An O atom (bonded to 2 In and 2 Zn; 3.08 Å from the defect) at two interstitial H from a split H2 (charge 0; as one H on metal and a hydroxyl; the metals nearest to either H are Zn at 1.7 Å, Zn at 1.8 Å, In at 2.7 Å, Zn at 2.7 Å and Zn at 2.7 Å) in amorphous In-Ga-Zn oxide (In:Ga:Zn = 5:1:6) was studied in r²SCAN (remark: not checked against measurements; a learned potential made the glass; with the core hole its sign may differ), where its ΔEB(O 1s, initial state) with respect to the pristine-film O average equals -0.09 eV and its initial-state O 1s core-level binding energy shift relative to the same atom in the defect-free structure equals 0.06 eV.